Calculated properties

Task: estimate the RPBE//rev-vdW-DF2 result for the splitting of surface-bound BO into adsorbed boron and oxygen atoms on Si-terminated TaSi₂(101̄2).
Answer: activation barrier from the adsorbed reactant 0.69 eV

Task: estimate the rev-vdW-DF2 result for WOBr* → WBr* + O* on W(110) (remark: this method missed its lab check; further bonds break past the saddle).
Answer: activation barrier from the adsorbed reactant 1.04 eV